We ran r²SCAN+rVV10 on the ligand transfer F* + SiCl3(CH3) → Cl* + SiFCl2(CH3), which hands Cl to a top Sn atom (originally bonded to 6 F) on SnF₄(001) (in-plane supercell area: 1.65 nm2) and found that its new Cl–Sn bond length in the product is 2.27 Å.